First-principles data

* CuHf$_{6}$P$_{2}$ (P-62m, no. 189): r2SCAN reflectance (450 nm) 49 %, reflectance (550 nm) 51 %, reflectance (633 nm) 54 %, reflectance (650 nm) 53 %
* PbCdLi$_{2}$ (Fm-3m, no. 225): HSE06 calculated band gap 0.00 eV
* Zn$_{2}$Ba$_{2}$Sb$_{2}$O (P6$_{3}$/mmc, no. 194): HSE06 calculated least direct gap 1.38 eV, calculated band gap with spin-orbit coupling 0.83 eV, calculated least direct gap with spin-orbit coupling 1.16 eV
* Ca$_{2}$Sr$_{2}$Ba$_{3}$ (C2/m, no. 12): r2SCAN plasma frequency 0.57 eV, rms Fermi velocity 1.73 ×10⁵ m/s, resistivity times mean free path 288 ×10⁻¹⁶ Ω m², lowest plasma frequency 0.44 eV, highest plasma frequency 0.70 eV, resistivity times mean free path along best axis 215 ×10⁻¹⁶ Ω m²
* SnSc$_{4}$GeN (Cmcm, no. 63): r2SCAN net magnetic moment 0.10 μB per atom
* VMnO$_{4}$ (Pc, no. 7): r2SCAN+U mean Bader charge (Mn) 1.90 e, mean Bader charge (V) 2.35 e, mean Bader charge (O) -1.06 e
* Heusler MnNi$_{2}$Si: r2SCAN + SOC orbital moments (spins along a, Ni) 0.020 μB, orbital moments (spins along a, Mn) 0.013 μB
* Sc2V4Zn3C3 (C2/c): r2SCAN resistivity times mean free path along worst axis 32.3 ×10⁻¹⁶ Ω m²